DFT results

When InBO$_2$ (P2$_1$, No. 4) is calculated with r2SCAN+rVV10 (remark: without LO-TO splitting), the ω$_{max}$(Γ) is 1409 cm-1.
We ran r2SCAN+rVV10 on RbF3 (Cmcm) and found that its density is 3.66 g cm⁻³ and its cohesion energy is 2.47 eV/atom.
We ran r²SCAN on hexacelsian (barium aluminum silicate) (P$\bar{3}$, No. 147) and found that its magnetization M is 0.0 μB per atom.
We ran HSE06 on NbHSe$_2$ (R3m, No. 160) and found that its computed band gap E$_g$ is 2.0 eV.
We ran r²SCAN on ScNbP2 (P63/mmc) and found that its mean atomic volume is 17 A^3/atom.
When BiI2Br (Immm) is calculated with HSE06, the computed band gap E$_g$ is 1.8 eV.
We ran r²SCAN on KCuO (Pnma) and found that its electronic dielectric permittivity ε$_{el}$ (r2SCAN meta-GGA) is 3.59.
When LuRh3C (Pm-3m) is calculated with r²SCAN, the magnetization M is 0.0 μB per atom.
When boron trisulfide (R$\bar{3}$c, No. 167) is calculated with HSE06, the computed band gap E$_g$ is 2.3 eV. Experiment gives B2S3 (phase not stated) a band gap of 3.7 eV.
When Na$_3$VSeS$_3$ (Cmc2$_1$, No. 36) is calculated with r2SCAN+rVV10, the magnetization M is 0.0 μB per atom.
When Sc$_2$InH$_2$ (I4/mmm, No. 139) is calculated with r²SCAN, the magnetization M is 0.0 μB per atom.
We ran PBEsol on SrCaRhH$_6$ (F$\bar{4}$3m, No. 216) and found that its magnetization M is 0.0 μB per atom.